Calculated properties

| compound | system | functional | remark | result |
|---|---|---|---|---|
| slab model of the orthorhombic Pca21 Hf0.5Zr0.5O2 (100) surface (free-standing, 8 cation layers) | c-axis polarization, alternating hafnium and zirconium planes, H2O uptake of 2 per 26 Å² per side | r2SCAN+rVV10 | not checked against measurements; sensitive to the arrangement of H; the k-mesh can miss a band edge | ionization energy at the positive polar face 6.03 eV; VBM depth below the vacuum level of the negative polar face 6.47 eV; P+ surface electron affinity 1.60 eV; electron affinity (EA) on the face with negative polarisation charge 2.03 eV; theoretical electronic band gap (counting any surface states) 4.44 eV |
| unsupported 6-cation-layer HfO2 (001) slab cleaved from the monoclinic P21/c phase | 4 H2O(ads) per side per cell, cell area 26 Å² | HSE06 on r2SCAN+rVV10 geometries | this method missed its lab check; some molecules are loosely bound and turn easily; sensitive to the arrangement of H; the k-mesh can miss a band edge | IP (bulk VBM, average of both sides) 7.47 eV |
| isolated slab with 7 metal-atom layers built from bulk antipolar Pbca ZrO2 in the (210) orientation | indices based on a 10.1 × 5.3 × 5.1 Å unit cell, bare surfaces | r2SCAN+rVV10 | the same calculation in HSE06 missed its lab check; the k-mesh can miss a band edge | ionization energy from the bulk VBM at the surface with the higher vacuum level 6.38 eV; ionisation potential from the bulk valence band maximum at the lower-vacuum-level face 6.25 eV |